3C-SiC (F4̄3m), Ta incorporated on the Si sublattice (Ta_Si), charge +1, defect conc. 1E20 cm-3, w/o free-carrier scattering by HSE06 (partly with r2SCAN force constants) + T-matrix and Boltzmann transport (remark: the same calculation in r2SCAN missed its lab check on dopants that give free carriers; the defect's scattering is probably a little low; from a small supercell, whose images affect the defect strongly) => average phonon-defect relaxation rate 1/τ at 2 THz, force-constant change only 0.17 ns⁻¹, average phonon-defect relaxation rate 1/τ at 3 THz, force-constant change only 0.88 ns⁻¹, average phonon-defect relaxation rate 1/τ at 4 THz, force-constant change only 3.0 ns⁻¹, average phonon-defect relaxation rate 1/τ at 6 THz, force-constant change only 20 ns⁻¹, average phonon-defect relaxation rate 1/τ at 8 THz, force-constant change only 79 ns⁻¹, average phonon-defect relaxation rate 1/τ at 12 THz, force-constant change only 28 ns⁻¹